Calculated properties

crystal, symmetry, theory, ρ × λ (worst axis) [×10⁻¹⁶ Ω m²]
Al₂GaNb, I4̄m2, DFT (r2SCAN), 134
TaTe₄Zr, P3̄m1, r2SCAN+rVV10, 183